Task: estimate the optPBE-vdW result for Ba3SrH6Br2 in Cm, no. 8.
Answer: mixing energy relative to Ba2H3Br and Sr2H3Br in the P-3m1 structure 5.948 meV/atom

Task: estimate the rVV10 result for SiHF3 in Cmc21 (at 3 GPa).
Answer: softest optical mode frequency at q = 0 (negative if unstable) 67.73 cm-1